{"compound": "Mo3W4N7", "space_group": "P-6m2, hexagonal", "method": "RPBE", "mean density of states in a window of roughly ±0.4 eV centred on EF [states/eV per atom]": 0.554}
{"compound": "(100) BiLiSeTe surface", "space_group": "Pmn21, orthorhombic", "system": "8.9 Å film", "method": "SCAN", "electron affinity χ [eV]": 4.35}
{"compound": "(001) FeB-type TiSi surface", "space_group": "Pnma, orthorhombic", "system": "10.0 Å film", "method": "DFT-PBE", "work function [eV]": 4.08}
{"compound": "ordered Ga0.2Al0.8Sb", "space_group": "R3m, rhombohedral", "method": "DFT (r2SCAN)", "directionally averaged hole effective mass (harmonic mean) [m_e]": 0.165}
{"compound": "(100) GaFe2N surface", "space_group": "P21, monoclinic", "system": "8.1 Å film", "method": "PET-OMat-S (machine-learned potential)", "surface formation energy [J/m^2]": 0.65}
{"compound": "CuPt-ordered InGaSb2", "space_group": "R3m", "system": "(11-20) surface, 9.1 Å film", "method": "DFT (r2SCAN)", "calculated direct gap Eg,dir [eV]": 1.122, "measured": "bulk Ga0.5In0.5Sb (alloy, F-43m): band gap 0.43 eV"}
{"compound": "In8Se5S3", "space_group": "Pm", "system": "neutral Se vacancy (site 1 of 5), 32-atom cell, from the pure elements", "method": "PBE+D3(BJ)", "defect formation energy [eV]": 2.26}
{"compound": "ordered W0.5Mo0.5Te2", "system": "free-standing 2D crystal", "method": "LAK", "VBM depth below vacuum [eV]": 4.74}
{"compound": "PdNiGeSi", "space_group": "P21/m", "system": "(010) surface, 6.9 Å film", "method": "DFT-PBE", "work function [eV]": 4.38}
{"compound": "CuAl2-type RhZr2", "system": "neutral antisite Zr on the Rh sublattice, 24-atom cell, Rh-rich", "method": "DFT (LDA)", "remark": "doubtful: it includes the strain energy of another functional's geometry", "defect formation energy [eV]": 3.32}
{"compound": "(11-20) ordered Sn0.25Si0.25Ge0.5 surface", "space_group": "R3m, rhombohedral", "system": "8.2 Å film, hydrogen-capped", "method": "PBE+D3(BJ)", "VBM depth below vacuum [eV]": 4.43}
{"compound": "Ni2Ge", "space_group": "Pnma", "system": "(001) surface, 10.9 Å film", "method": "DFT (LDA)", "mean density of states in a window of roughly ±0.2 eV centred on EF [states/eV per atom]": 0.544}